First-principles data

[r²SCAN] ScAl8 (I4/mmm): Sc 3d PDOS at E_F (states/eV/Sc atom) = 0.73, Al 3p PDOS at E_F (states/eV/Al atom) = 0.25
[r²SCAN] GePd5Y (No. 123): Y 4d PDOS at E_F (states/eV/Y atom) = 0.14, Pd 4d PDOS at E_F (states/eV/Pd atom) = 0.054, Ge 4s PDOS at E_F (states/eV/Ge atom) = 0.048, Ge 4p PDOS at E_F (states/eV/Ge atom) = 0.14
[r²SCAN] Cu2Pt5W (No. 139): W 5d PDOS at E_F (states/eV/W atom) = 2.16, Pt 5d PDOS at E_F (states/eV/Pt atom) = 0.67, Cu 3d PDOS at E_F (states/eV/Cu atom) = 0.31
[r²SCAN] Cr3GeV2 (No. 194): V 3d PDOS at E_F (states/eV/V atom) = 0.53, Cr 3d PDOS at E_F (states/eV/Cr atom) = 0.30, Ge 4s PDOS at E_F (states/eV/Ge atom) = 0.013, Ge 4p PDOS at E_F (states/eV/Ge atom) = 0.13
[r²SCAN] AuHf2Rh (No. 123): Hf 5d PDOS at E_F (states/eV/Hf atom) = 0.97, Rh 4d PDOS at E_F (states/eV/Rh atom) = 0.58, Au 5d PDOS at E_F (states/eV/Au atom) = 0.13
[r²SCAN] AuBaGa2Sn (No. 107): Ba 5d PDOS at E_F (states/eV/Ba atom) = 0.41, Au 5d PDOS at E_F (states/eV/Au atom) = 0.095, Ga 4s PDOS at E_F (states/eV/Ga atom) = 0.093, Ga 4p PDOS at E_F (states/eV/Ga atom) = 0.37, Sn 5s PDOS at E_F (states/eV/Sn atom) = 0.020, Sn 5p PDOS at E_F (states/eV/Sn atom) = 0.41
[r²SCAN] HfNi2Si2 (I4/mmm): Hf 5d PDOS at E_F (states/eV/Hf atom) = 0.66, Ni 3d PDOS at E_F (states/eV/Ni atom) = 0.55, Si 3p PDOS at E_F (states/eV/Si atom) = 0.19
[r²SCAN] Pu2Si3Zn (No. 69): Pu 6d PDOS at E_F (states/eV/Pu atom) = 0.35, Pu 5f PDOS at E_F (states/eV/Pu atom) = 1.67, Zn 3d PDOS at E_F (states/eV/Zn atom) = 0.012, Si 3p PDOS at E_F (states/eV/Si atom) = 0.10
[r²SCAN] Ca3Ag4Zn4 (C2/m): Ca 3d PDOS at E_F (states/eV/Ca atom) = 0.51, Ag 4d PDOS at E_F (states/eV/Ag atom) = 0.032, Zn 3d PDOS at E_F (states/eV/Zn atom) = 0.005
[r²SCAN] CSi3Tm5 (No. 193): Tm 5d PDOS at E_F (states/eV/Tm atom) = 0.64, Si 3p PDOS at E_F (states/eV/Si atom) = 0.59, C 2p PDOS at E_F (states/eV/C atom) = 0.70
[r²SCAN] AlLa2Sc (No. 99): La 5d PDOS at E_F (states/eV/La atom) = 0.82, La 4f PDOS at E_F (states/eV/La atom) = 0.10, Sc 3d PDOS at E_F (states/eV/Sc atom) = 0.72, Al 3p PDOS at E_F (states/eV/Al atom) = 0.44
[r²SCAN+rVV10] PaRb4Sc3Se8 (No. 166): Sc 3d PDOS at E_F (states/eV/Sc atom) = 1.49, Pa 6d PDOS at E_F (states/eV/Pa atom) = 1.03, Pa 5f PDOS at E_F (states/eV/Pa atom) = 2.46, Se 4p PDOS at E_F (states/eV/Se atom) = 0.057
[r²SCAN] InMn8Zr3 (No. 156): Zr 4d PDOS at E_F (states/eV/Zr atom) = 0.79, Mn 3d PDOS at E_F (states/eV/Mn atom) = 0.50, In 5s PDOS at E_F (states/eV/In atom) = 0.018, In 5p PDOS at E_F (states/eV/In atom) = 0.26
[r²SCAN+rVV10] As2La6Ni (No. 189): La 5d PDOS at E_F (states/eV/La atom) = 1.02, La 4f PDOS at E_F (states/eV/La atom) = 0.12, Ni 3d PDOS at E_F (states/eV/Ni atom) = 0.34, As 4s PDOS at E_F (states/eV/As atom) = 0.020, As 4p PDOS at E_F (states/eV/As atom) = 0.19
[r²SCAN] Al2ScSi (No. 139): Sc 3d PDOS at E_F (states/eV/Sc atom) = 0.46, Al 3p PDOS at E_F (states/eV/Al atom) = 0.17, Si 3p PDOS at E_F (states/eV/Si atom) = 0.15
[r²SCAN] Sc4AgZn2Ga (R-3m): Sc 3d PDOS at E_F (states/eV/Sc atom) = 1.01, Ag 4d PDOS at E_F (states/eV/Ag atom) = 0.093, Zn 3d PDOS at E_F (states/eV/Zn atom) = 0.015, Ga 4s PDOS at E_F (states/eV/Ga atom) = 0.009, Ga 4p PDOS at E_F (states/eV/Ga atom) = 0.22